With r²SCAN, we obtain for Mn2V3O8 (space group C2/m) a calculated density of 4.65 g/cc, a formation energy with respect to competing phases of 31 meV/atom and an E_coh of 5.75 eV/atom.